Computed values

Task: estimate the ωB97X-D3(BJ) result for gaseous TaCl4(O2CH)⁺ (doublet, cation of: tetrachloro(formato)tantalum).
Answer: smallest angle subtended at tantalum by its chlorine and oxygen neighbours 83 °, largest chlorine–tantalum–oxygen bond angle 154 ° and angle subtended at Ta by two O atoms 61 °